Computed values

With TASK, we obtain for monoclinic SbGaS$_2$Se (Cm) (remark: doubtful) a hole mass (harmonic mean over directions) of 0.947 m_e. Calculations on monoclinic Ga$_3$InN$_2$As$_2$ (Pm) with MACE-MPA-0 (machine-learned potential) yield a shear modulus (Hill average) of 30.97 GPa, a Young's modulus (Hill average) of 80.49 GPa, a Poisson's ratio (Hill average) of 0.300, a Vickers hardness (empirical estimate) of 4.676 GPa, a longitudinal speed of sound in a polycrystal of 4.308 km/s and a transverse speed of sound in a polycrystal of 2.304 km/s.